Calculated properties

1. wurtzite AlN in No. 186, V_N–V_Al pair, charge +3, spin 3/2, about Cs symmetry, nucleus: Al with 4 N at 1.87 to 1.90 Å, 1.9 Å from the atom with the most spin, mean of 2 alike: HSE06 (remark: a state with opposed spins is lower; the ground state is unsure) e²qQ/h of ²⁷Al 4.18 MHz, quadrupolar asymmetry parameter ηQ 0.29, atomic spin population (Voronoi partitioning) 0.003 electrons, local s-channel spin population (PAW-sphere projection) -0.003 electrons, site-projected net spin of p character (PAW sphere) -0.004 electrons, integrated d spin density inside the atomic PAW sphere 0.004 electrons
2. α-Al2O3 in R-3c, vacancy of Al, charge -2, spin 1/2, about C1 symmetry, nucleus: Al with 6 O at 1.91 to 1.93 Å, part of the defect, 3.76 Å from the atom with the most spin: HSE06 e²qQ/h of ²⁷Al 3.77 MHz, quadrupolar asymmetry parameter ηQ 0.12, atomic spin population (Voronoi partitioning) 0.000 electrons